Q: What does optB88-vdW//r²SCAN+rVV10 give for the reaction [C2H5O]* + HfCp(NMe2)3 → NMe2* + [C2H5O]Hf(C5H5)(NMe2)2 (HfCp(NMe2)3 = (cyclopentadienyl)tris(dimethylamido)hafnium) at a full inhibitor layer of ethanol (bound by EtOH → C2H5O* + ½ H2; 4.7 per nm²), less one molecule per cell, on Cu (111), bare (1.48 nm² cell) (remark: not checked against measurements; from a constrained structure, not a true saddle)?
A: The TS energy relative to separated reactants is -0.36 eV and the energy barrier with respect to the adsorbed state is 0.68 eV.

Q: What does optB88-vdW//r²SCAN+rVV10 give for the reaction Mo(cht)(CO)3 → Mo(cht)(CO)2* + CO* (Mo(cht)(CO)3 = tricarbonyl(cycloheptatriene)molybdenum) at a full inhibitor layer of butanethiol (bound by BuSH → C4H9S* + ½ H2; 5.9 per nm²) on Mo (110), bare (1.54 nm² cell) (remark: not checked against measurements; the inhibitors move aside, over an unknown barrier; the top may be a constrained point on the way into the layer)?
A: The TS energy relative to separated reactants is 5.81 eV and the transition-state energy difference between the inhibited and uninhibited surfaces (inhibited − uninhibited, each at its best site) is 10.46 eV.

Task: estimate the optB88-vdW//r²SCAN+rVV10 result for the reaction HfCp(NMe2)3 → C11H22HfN3* + H* (by C-H scission; HfCp(NMe2)3 = (cyclopentadienyl)tris(dimethylamido)hafnium) at a full inhibitor layer of ethanol (bound by EtOH → C2H5O* + ½ H2; 6.7 per nm²) on W (110), bare (1.48 nm² cell) (remark: not checked against measurements; an unconfirmed saddle).
Answer: TS energy relative to separated reactants 1.57 eV, energy barrier with respect to the adsorbed state 2.54 eV and transition-state energy difference between the inhibited and uninhibited surfaces (inhibited − uninhibited, each at its best site) 4.09 eV

Q: What does HSE06-D3(BJ)//r²SCAN+rVV10 give for the reaction O-H* + acetone → O-(acetone·H)* on amorphous Al2O3 with 7.2 OH per 100 Å² of surface (1.11 nm² cell) (remark: r2SCAN+rVV10 missed its lab check on barriers; one patch of a glass that a learned potential made; the slab has a lower form)?
A: The TS energy relative to separated reactants is 0.13 eV.

Q: What does HSE06-D3(BJ)//r²SCAN+rVV10 give for the reaction O-H* + Hf(OiPr)4 → O-Hf(OiPr)3* + iPrOH (Hf(OiPr)4 = tetraisopropoxohafnium) at a full inhibitor layer of bis(dimethylamino)dimethylsilane (bound by SiMe2(NMe2)2 + H* → SiC4H12N* + C2H7N; 2.1 per nm²), less one molecule per cell, on amorphous SiO2 with 4.1 OH per 100 Å² of surface (1.45 nm² cell) (remark: not checked against measurements; an unconfirmed saddle; one patch of a glass that a learned potential made; the reference layer relaxed to a lower form; the slab has a lower form)?
A: The TS energy relative to separated reactants is -1.01 eV and the transition-state energy difference between the inhibited and uninhibited surfaces (inhibited − uninhibited, each at its best site) is 0.33 eV.

Q: What does ωB97M-V//r²SCAN+rVV10 give for the reaction O-H* + Ru(tmm)(CO)3 → O-Ru(CO)3(tmm·H)* (Ru(tmm)(CO)3 = tricarbonyl(trimethylenemethane)ruthenium) at a full inhibitor layer of butanethiol (bound by BuSH + OH* → C4H9S* + H2O; 3.0 per nm²) on hydroxylated m-ZrO2(-111) with 4.5 × 10¹⁴ bridging OH/cm² (1.33 nm² cell) (remark: not checked against measurements)?
A: The TS energy relative to separated reactants is 0.42 eV, the energy barrier with respect to the adsorbed state is 1.43 eV and the transition-state energy difference between the inhibited and uninhibited surfaces (inhibited − uninhibited, each at its best site) is -0.03 eV.

Q: What does RPBE//r²SCAN+rVV10 give for the reaction PH3(g) → PH2* + H* (dissociative adsorption) at the two atoms of one dimer (bare Si and bare Si) on clean Si(001)-(2×1) with a single subsurface Ga dopant atom just under the site (2.36 nm² cell) (remark: r2SCAN+rVV10 missed its lab check on barriers)?
A: The transition state energy with respect to the isolated reactants is -0.03 eV and the reverse reaction barrier is 1.69 eV.

Q: What does rev-vdW-DF2//r²SCAN+rVV10 give for the reaction [C2H3O2]* + HfCp(OMe)3 → OMe* + [C2H3O2]Hf(C5H5)(OMe)2* (HfCp(OMe)3 = (cyclopentadienyl)trimethoxohafnium) at a full inhibitor layer of acetic acid (bound by AcOH → C2H3O2* + ½ H2; 7.6 per nm²), less one molecule per cell, on Ru (0001), bare (1.57 nm² cell) (remark: not checked against measurements; from a constrained structure, not a true saddle)?
A: The TS energy relative to separated reactants is 0.47 eV and the energy barrier with respect to the adsorbed state is 1.12 eV.

Q: What does ωB97M-V//r²SCAN+rVV10 give for the reaction [CHO2]* + HfCp(NMe2)3 → NMe2* + [CHO2]Hf(C5H5)(NMe2)2* (HfCp(NMe2)3 = (cyclopentadienyl)tris(dimethylamido)hafnium) at a full inhibitor layer of HCOOH (bound by HCOOH + OH* → CHO2* + H2O; 6.7 per nm²), less one molecule per cell, on amorphous HfO2 with 6.7 OH per 100 Å² of surface (1.19 nm² cell) (remark: not checked against measurements; from a constrained structure, not a true saddle; one patch of a glass that a learned potential made; the top may be a constrained point on the way into the layer)?
A: The TS energy relative to separated reactants is -0.62 eV.

Q: What does r²SCAN+rVV10 give for the reaction [C2H4S2]H* + MoO2Cl2 → [C2H4S2]MoO2Cl* + HCl at a full inhibitor layer of 1,2-ethanedithiol (bound by ethanedithiol + NH2* → C2H5S2* + NH3; 3.4 per nm²), less one molecule per cell, on amorphous Si3N4 surface with 4.3 NH2 nm⁻² and 4.3 NH nm⁻² (1.16 nm² cell) (remark: not checked against measurements; its edge-sharing tetrahedra may be unusually reactive; one patch of a glass that a learned potential made; the reference layer relaxed to a lower form; the slab has a lower form)?
A: The TS energy relative to separated reactants is 0.09 eV, the energy barrier with respect to the adsorbed state is 0.92 eV, the reaction energy from the separated reactants to the adsorbed products is -0.19 eV and the reaction energy between isolated reactants and isolated products is 0.04 eV.

Q: What does rev-vdW-DF2 on r²SCAN+rVV10 geometries give for the reaction Si-OH + HCl → Si-Cl + H2O of one molecule with one Si-OH bond in a-SiO2 with OH:Si = 1:6 (Si36O75H6 cell) (at one 1.61 Å bond picked for a low transition state, with the attacked Si bonded to 4 O, and the leaving O to 1 H and 1 Si at an angle of 125° to the bond) (remark: barely checked against measurements; the glass is a bond-switching model; probably about 0.2 eV too low, to judge by coupled cluster on molecules; the highest of 2 saddles)?
A: The E(TS) − E(free molecule) − E(empty glass) is 0.62 eV and the activation energy relative to the molecule's lowest-energy state next to the bond is 0.87 eV.

Task: estimate the optB88-vdW//r²SCAN+rVV10 result for the reaction [C5H14NSi]* + HfCl4 → Cl* + [C5H14NSi]HfCl3* at a full inhibitor layer of (dimethylamino)trimethylsilane (bound by SiMe3(NMe2) → SiC5H14N* + ½ H2; 2.0 per nm²) on Co (0001), bare (1.47 nm² cell) (remark: not checked against measurements; the top may be a constrained point on the way into the layer).
Answer: TS energy relative to separated reactants -0.71 eV

Task: estimate the r²SCAN+rVV10 result for the reaction N2(g) → N2* (addition to dangling bonds; one N atom bonds to each site) at two neighbouring atoms of a step's edge (bare Si and bare Si) on otherwise hydrogen-covered (000-1) face of 4H-SiC with bilayer steps (2.62 nm² cell) (remark: this method missed its lab check on barriers; a spin crossing wasn't calculated; a structure isn't fully relaxed; its electronic state is in doubt).
Answer: transition state energy with respect to the isolated reactants 0.04 eV

Q: What does r²SCAN+rVV10 give for the reaction Hf(NMe2)4 → C8H23HfN4* + H* (by C-H scission; Hf(NMe2)4 = tetrakis(dimethylamido)hafnium) at a full inhibitor layer of aniline (bound by aniline → C6H6N* + H*; 4.5 per nm²), less one molecule per cell, on pristine C54-TiSi2(001) (1.57 nm² cell) (remark: not checked against measurements; other bonds change too; the inhibitors move aside, over an unknown barrier; the slab has a lower form)?
A: The TS energy relative to separated reactants is 1.18 eV, the energy barrier with respect to the adsorbed state is 2.09 eV, the transition-state energy difference between the inhibited and uninhibited surfaces (inhibited − uninhibited, each at its best site) is 3.64 eV and the reaction energy from the separated reactants to the adsorbed products is 0.60 eV.

Q: What does HSE06-D3(BJ)//r²SCAN+rVV10 give for the reaction [C2H3O2]* + TiCl4 → Cl* + [C2H3O2]TiCl3* at a full inhibitor layer of acetic acid (bound by AcOH + OH* → C2H3O2* + H2O; 4.1 per nm²), less one molecule per cell, on amorphous TiO2 with 4.1 OH per 100 Å² of surface (1.46 nm² cell) (remark: not checked against measurements; one patch of a glass that a learned potential made)?
A: The TS energy relative to separated reactants is 0.21 eV, the energy barrier with respect to the adsorbed state is 1.18 eV and the reaction energy from the separated reactants to the adsorbed products is -0.79 eV.

Q: What does rev-vdW-DF2 on r²SCAN+rVV10 geometries give for the reaction Si-CH3 + H2 → Si-H + CH4 of one molecule with one Si-CH3 bond in organosilicate glass (SiCOH) with one methyl group to each Si (modelled as Si22C22O33H66) (mean over 3 typical bonds) (remark: barely checked against measurements; the glass is a bond-switching model; probably about 0.2 eV too low, to judge by coupled cluster on molecules)?
A: The E(TS) − E(free molecule) − E(empty glass) is 3.03 eV and the activation energy relative to the molecule's lowest-energy state next to the bond is 3.06 eV.

Q: What does r²SCAN on r²SCAN+rVV10 geometries give for the reaction Si-C + H2O → Si-OH + H-C of one molecule with one Si-C bond in non-crystalline SiCN hydrogenated to 39 at.% H (cell formula Si36N22C28H54) (at one 1.89 Å bond picked as typical, with the attacked Si bonded to 3 N and 1 C, and the leaving C to 2 H and 2 Si at angles of 107°, 110° and 115° to the bond) (remark: barely checked against measurements; the glass is a bond-switching model; probably about 0.2 eV too low, to judge by coupled cluster on molecules)?
A: The E(TS) − E(free molecule) − E(empty glass) is 2.58 eV and the activation energy relative to the molecule's lowest-energy state next to the bond is 2.86 eV.

Q: What does PBE0-D3(BJ) on r²SCAN+rVV10 geometries give for the reaction Si-H + H2O → Si-OH + H2 of one molecule with one Si-H bond in non-crystalline SiCN hydrogenated to 21 at.% H (cell formula Si46N32C26H28) (at one 1.49 Å bond picked for a low transition state and for a low product, with the attacked Si bonded to 1 H and 3 N, and the leaving H to 1 Si) (remark: barely checked against measurements; the glass is a bond-switching model; this glass's gap and easiest reactions may be those of defects; probably about 0.2 eV too low, to judge by coupled cluster on molecules)?
A: The E(TS) − E(free molecule) − E(empty glass) is 0.87 eV and the activation energy relative to the molecule's lowest-energy state next to the bond is 1.53 eV.

Q: What does r²SCAN+rVV10 give for the reaction Ta-O + HF → Ta-F + H-O of one molecule with one Ta-O bond in amorphous Ta2O5 network (at one 1.84 Å bond picked as typical, with the attacked Ta bonded to 6 O, and the leaving O to 2 Ta at an angle of 145° to the bond) (remark: barely checked against measurements; a learned potential made the glass; other bonds change too; probably about 0.2 eV too low, to judge by coupled cluster on molecules; the search is unsure in glasses with a metal; the attacked bond doesn't fully break; a higher saddle may lie on the way)?
A: The E(TS) − E(free molecule) − E(empty glass) is 1.29 eV and the activation energy relative to the molecule's lowest-energy state next to the bond is 1.46 eV.

Q: What does rev-vdW-DF2//r²SCAN+rVV10 give for the reaction AsH3(g) → AsH2* + H* (dissociative adsorption) at the two atoms of one dimer (bare Si and bare Si) on clean Si(001)-(2×1) with a single subsurface P dopant atom just under the site (2.36 nm² cell) (remark: r2SCAN+rVV10 missed its lab check on barriers; a lower path may exist)?
A: The transition state energy with respect to the isolated reactants is -0.26 eV and the reverse reaction barrier is 2.04 eV.

Task: estimate the HSE06-D3(BJ)//r²SCAN+rVV10 result for the reaction O-H* + HfCl4 → O-HfCl3* + HCl (first ligand exchange) on amorphous InGaZnO4 with 6.9×10¹⁴ OH/cm² (1.16 nm² cell) (remark: r2SCAN+rVV10 missed its lab check on barriers; one patch of a glass that a learned potential made).
Answer: transition state energy with respect to the isolated reactants -1.71 eV and reverse activation energy from the adsorbed products 0.26 eV

Q: What does r²SCAN+rVV10 give for the reaction RuCp2 → C10H9Ru* + H* (by C-H scission, on the surface's metal atoms; RuCp2 = bis(cyclopentadienyl)ruthenium) at a full inhibitor layer of pyridine (bound by pyridine → C5H4N* + ½ H2; 4.5 per nm²), less one molecule per cell, on clean TiN (100) facet (1.78 nm² cell) (remark: not checked against measurements; a higher saddle may lie on the way; from a constrained structure, not a true saddle; other bonds change too; the inhibitors move aside, over an unknown barrier)?
A: The TS energy relative to separated reactants is 2.72 eV, the energy barrier with respect to the adsorbed state is 3.31 eV and the transition-state energy difference between the inhibited and uninhibited surfaces (inhibited − uninhibited, each at its best site) is 1.98 eV.